Simulation summary

an adlayer of Al(CH₃) on the Al termination of Al₃Ti(110) (A = 1.4 nm²) was studied in optB88-vdW//rev-vdW-DF2 (remark: not checked against measurements), where its average formation energy per adsorbate at a coverage of 0.7 nm⁻², relative to bulk Al and gas-phase CH₄ and H₂ equals -0.05 eV, its average formation energy per adsorbate at a coverage of 2.9 nm⁻², relative to bulk Al and gas-phase CH₄ and H₂ equals 0.03 eV, its average formation energy per adsorbate at a coverage of 4.3 nm⁻², relative to bulk Al and gas-phase CH₄ and H₂ equals 0.05 eV, its average formation energy per adsorbate at a coverage of 5.7 nm⁻², relative to bulk Al and gas-phase CH₄ and H₂ equals 0.05 eV, its average formation energy per adsorbate at a coverage of 8.6 nm⁻², relative to bulk Al and gas-phase CH₄ and H₂ equals 0.15 eV and its average formation energy per adsorbate at a coverage of 10.0 nm⁻², relative to bulk Al and gas-phase CH₄ and H₂ equals 0.33 eV.
Within r2SCAN molecular dynamics, a PKA on the Mg sublattice of MgO in Fm3̄m (one 39.1 eV recoil event along [-0.03 0.87 1] in a 184-atom cell at 0 K, 6-fold coordinated by O, launched 41° from the vector to a bonded neighbour, initial line of flight passing 0.2 Å from the Mg atom 3.0 Å ahead) is found to have a t(E_pot,max) of 69.3 fs, a recoil atom displacement at peak potential energy of 2.07 Å, a shortest Mg-Mg interatomic distance in the supercell during the trajectory of 1.26 Å, a minimum Mg–O pair separation r_min attained in the simulation box of 1.48 Å and a shortest O-O interatomic distance in the supercell during the trajectory of 2.39 Å.